DFT results

- Mg4Rh7As6 (Im-3m), r2SCAN structure: GGA-PBEsol Fermi velocity averaged over the Fermi surface 3.74 ×10⁵ m/s
- pristine Mo(110), C atom (bonded to 3 H and N; one of 6 alike) of intact adsorbed HfCp(NMe2)3, 0.89 nm⁻² coverage: r2SCAN on r2SCAN+rVV10 geometries net Bader charge of the carbon atom in the ground state 0.29 e, net Bader charge of the core-ionized carbon atom, core-hole charge included -0.80 e, number of electrons gained by the adsorbate on core-hole formation from Bader analysis, which overestimates the charge transfer 0.61, max–min spread in initial-state C 1s chemical shifts among like atoms 0.37 eV
- elementary step Ti(N(CH3)2)2Cl2* + AlH3* → Ti(N(CH3)2)2Cl* + AlH3Cl* over the Al-terminated (110) surface of γ-TiAl: r2SCAN+rVV10//rev-vdW-DF2 (remark: this method puts whole depositions too far uphill; a bond is so stretched that an adsorbate may be little more than its pieces; the slab's lower magnetic state isn't used) reaction energy with each species adsorbed separately -0.40 eV
- amorphous Si3N4 with 4.3 NH2 and 4.3 NH per nm², reaction Mo(CO)6 → MoC6O6(NH2)* (in which the surface's Si-N bond parts, with what it took from the surface in brackets) at a full inhibitor layer of 2,2,6,6-tetramethyl-3,5-heptanedione (enol) (bound by Hthd + NH2* → C11H19O2* + NH3; 1.7 per nm²), less one molecule per cell,, 1.16 nm² cell, gas at 10 Pa: transition-state theory on ωB97M-V//r2SCAN+rVV10 (remark: not checked against measurements; its edge-sharing tetrahedra may be unusually reactive; one patch of a glass that a learned potential made; the reference layer relaxed to a lower form; the slab has a lower form; with estimated vibrations) log10[k(250 °C)/s⁻¹] for the adsorbed precursor state reacting -5.3
- the reaction Ti(NH)I2* → Ti(NH)I* + I* on N/Ti-terminated TiN(100): optB88-vdW//rev-vdW-DF2 (remark: this method puts whole depositions too far uphill) reaction energy with each species adsorbed separately 0.79 eV
- H_i in a-In-Ga-O (In:Ga = 1:2): HSE (remark: a learned potential made the glass; not checked against measurements; in r2SCAN it would probably ionise first at some sites; a larger cell would probably lower r2SCAN's barrier at most sites) inter-site standard deviation of the lowest single-step barrier, metal-bound H to hydroxyl, charge -1 0.48 eV
- defect complex of an oxygen vacancy and an added nitrogen atom near the a-Al2O3/a-In3GaZn2O8 heterointerface, 0.6 Å from interface 2 on the amorphous In3GaZn2O8 side: HSE (remark: one site in one model) net spin moment, q = +1 0.00 μB, minimum bond length at the N atom (N–O bond), charge state +1 1.54 Å, intrinsic atomic orbital (IAO) partial charge of N in charge state +1 -0.59 e
- silicon (001) (clean, 2x1 reconstruction), band of the Si-H stretch of SiH bonded to three Si (one mode per cell) at the reacting site after the step Si2H6(g) → Si2H5* + H* (at the two atoms of one dimer (bare Si and bare Si)), supercell cross-section 2.4 nm²: r2SCAN+rVV10 (remark: the product may have lower forms) harmonic frequency ω 2152 cm-1, anharmonic wavenumber estimated from a Morse potential 2071 cm-1, harmonic wavenumber after deuteration (H → D) 1548 cm-1
- amorphous InGaZnO4 with 6.9 OH/nm², reaction OH* + BuSH → SBu* + H2O (BuSH = butanethiol), surface cell area 1.16 nm², p = 10 Pa: transition-state theory on rev-vdW-DF2//r2SCAN+rVV10 (remark: this method missed its lab check on sticking probabilities; one patch of a glass that a learned potential made; the slab has a lower form) log10 of the net turnover frequency in s⁻¹ at 150 °C, neglecting competing reactions 4.0, log10 of the net turnover frequency in s⁻¹ at 250 °C, neglecting competing reactions 3.1, log10 of the net turnover frequency in s⁻¹ at 350 °C, neglecting competing reactions 2.5, log10 of the net turnover frequency in s⁻¹ at 450 °C, neglecting competing reactions 2.1
- Pca2₁ HfO2 with Al on 3.12% and V on 3.12% of the cation sites, unstressed, disorder represented by a single Hf30AlVO64 quasirandom cell: r2SCAN+rVV10 effective coordination number of O 3.3, mean bond length around O 2.103 Å
- rutile TiO2 with 1 Bi for Ti and 1 interstitial H in 8 formula units, lowest arrangement found, stress-free, space group P1, the ideal rutile cell's axes a ≤ b, single domain at 0 K and fixed strain: GGA-PBEsol (remark: the same calculation in r2SCAN+rVV10 missed its lab check; the cell is polar, so this may be a frozen ferroelectric's response; undoped rutile TiO2 comes out much too soft) dielectric constant along c between fields of ±1 MV/cm 70.5, induced polarization P_ind at E = 1 MV/cm (along c, stiffer polarity) 6.13 μC/cm², energy-storage density W at E = 1 MV/cm (E ∥ c, stiffer polarity) 3.03 J/cm³, polarization change ΔP from 0 to 1 MV/cm along the softer of the ±c directions 6.17 μC/cm², capacitive energy density at a c-axis field of 1 MV/cm (dielectrically softer polarity) 3.08 J/cm³
- subsurface interstitial H under the Si-terminated NiSi2(111) surface, the most weakly bound atom of an adsorbed layer of 9.8 H atoms/nm² (5 per cell), with the others left on the surface, most stable site up to 2.58 Å deep: BEEF-vdW on rescaled rev-vdW-DF2 geometries (remark: the same calculation in rev-vdW-DF2 missed its lab check on pure metals) energy with respect to surface-adsorbed H 1.06 eV
- gas-phase dissociative ionization e⁻ + InMe(NCO) → In(NCO)⁺ + CH3 + 2 e⁻: B2GP-PLYP-D3(BJ)//ωB97X-D3(BJ) (remark: not checked against measurements) thermodynamic energy threshold E_thr at 0 K 9.96 eV
- low-cristobalite SiO2(101) with 4.9 F per nm², etch step (*O)3SiF + F(g) → (*O)2SiF2 + *O• (F• breaking the Si-O back bond, from the Si side), 1.63 nm^2 surface supercell: ωB97M-V//r2SCAN+rVV10 (remark: not checked against measurements) energy of adsorption before the reaction step (negative if bound) -0.13 eV, reaction energy from the separated reactants to the product -0.82 eV
- Y,Ti-codoped polar orthorhombic (Pca2_1) HfO2 with Y on 12.5% and Ti on 6.25% of the cation sites and compensating vacancies on 3.12% of the O sites, unstressed, disorder represented by a single Hf26Y4Ti2O62 quasirandom cell: GGA-PBEsol (remark: the polar phase is strongly distorted) mean static relative permittivity at constant strain 24.4, static dielectric tensor component ε11 at fixed strain, with 1 along the long axis a 21.0, low-frequency dielectric constant along [010], clamped cell 25.7, static dielectric constant along the polar c axis at fixed strain 26.7
- interstitial Sc in amorphous Si3N4, defect charge +1, ensemble average over cells: DD-PBE0 on r2SCAN geometries (remark: not checked against measurements; a learned potential made the glass; the guest binds to a flaw of the glass in some cells; a lower path may be missing) effective migration barrier over 10 Å, measured from the lowest site 4.72 eV
- aqueous cleavage of the Ge-S bond of Ge(OH)3-SGeH3 (a cluster model of sulfur-passivated germanium) by HF, 3 additional explicit water molecules, 1 M etchant, associative mechanism: r2SCAN-D4/SMD//B3LYP-D4 (remark: this method missed its lab check; the change with temperature is unreliable; a lower path may exist) log10 of the reaction rate per bond in 1/s from the Eyring equation at 80 °C with 1 M etchant 2.1
- amorphous phase of In-Ga-Zn-O with 2:1:1 cation stoichiometry, In atom (neighbours O at 2.13, 2.16, 2.22, 2.24, 2.25, 2.28 and 2.45 Å; nearest metal Ga at 3.00 Å; 3.58 Å from the defect) at an O vacancy holding one H (charge 0; as H on metal; the missing O was bonded to 3 In and 1 Ga; nearest metals In at 1.8 Å, In at 2.4 Å, Ga at 2.5 Å, In at 3.5 Å and In at 3.6 Å): HSE06 on r2SCAN geometries (remark: not checked against measurements; a learned potential made the glass; this method's Ga and In couplings were 30 to 70% too small in two measured radicals; the isotropic part lacks core polarization; this form is never the stable one in HSE06) Fermi contact term for ¹¹⁵In 73.2 MHz, ¹¹⁵In hyperfine coupling tensor principal component (smallest in magnitude) 69.4 MHz, second-strongest principal hyperfine coupling to the indium-115 nucleus 70.0 MHz, A_max(¹¹⁵In) (hyperfine principal value of largest magnitude) 80.2 MHz
- N2/NiAl(110) with mixed Al/Ni termination: optB88-vdW//rev-vdW-DF2 (remark: the same calculation in rev-vdW-DF2 missed its lab check) E_ads (negative if bound) -0.15 eV, formation energy with NH3(g) and H2(g) as reference states 1.40 eV
- substitutional tungsten on an tantalum site in a-Ni50Ta50, averaged over the different sites: PBEsol on r2SCAN geometries (remark: not checked against measurements; a learned potential made the glass; only 2 sites gave a value; sites were chosen for an easy hop of the host's atom) binding energy to a neighboring Ta vacancy (positive = attractive) -0.43 eV, migration energy for exchange with a neighbouring Ta vacancy 0.43 eV
- wurtzite gallium nitride, N_i–Al_Ga complex, charge +2, spin 1/2, about C1 symmetry, nucleus: Al with 4 N at 1.84 to 1.91 Å, part of the defect, 1.91 Å from the atom with the most spin: DD-PBE0 on HSE06 geometries (remark: the isotropic part lacks core polarization) isotropic hyperfine parameter a for ²⁷Al 6.95 MHz, ²⁷Al anisotropic hyperfine constant b (A∥ = a + 2b) 3.18 MHz
- Si_Zn-H complex near the a-Al2O3/a-InGaZn4O7 interface, 2.6 Å from interface 1 on the amorphous InGaZn4O7 side: r²SCAN (remark: one site in one model; this method missed its lab check) O–H bond length in charge state +3 0.967 Å, harmonic-approximation O-H stretch wavenumber ν̃ at q = +3 3716 cm-1, anharmonic oxygen-hydrogen stretching wavenumber, charge +3 3533 cm-1, harmonic O-D bond-stretching wavenumber, charge state q = +3 2705 cm-1, anharmonic O–D stretching-mode wavenumber (q = +3) 2608 cm-1
- indium zinc oxide (amorphous, 1 In per 1 Zn), O atom (bonded to 2 In and 2 Zn at 2.00 to 2.25 Å), quenched, defect-free, sample ID 4: r2SCAN with semicore states (remark: such values missed their lab check; a learned potential made the glass) ¹⁷O C_Q -1.08 MHz
- gas-phase reaction Zr(NMe2)3(OH) → Zr(NMe2)3 + OH: a collision-limit estimate on ωB97M(2)//PBE0-D3(BJ) (remark: not checked against measurements) log10 of an upper bound on the high-pressure rate constant in s⁻¹ at 200 °C -42.3, log10 of an upper bound on the high-pressure rate constant in s⁻¹ at 300 °C -32.1, log10 of an upper bound on the high-pressure rate constant in s⁻¹ at 400 °C -24.9